Simulation summary

the transfer of 2 VOF3 units from the solid to the gas phase as V2F6O2 (4-formula-unit primitive cell of the layered P21/c crystal) was studied in r2SCAN-D4//rev-vdW-DF2 (remark: the same calculation in rev-vdW-DF2 missed its lab check on differences between like compounds; the volume may be wrong, to judge by measurements), where its static sublimation energy (no vibrations) equals 100.7 kJ/mol and its sublimation enthalpy at 298 K equals 96.2 kJ/mol.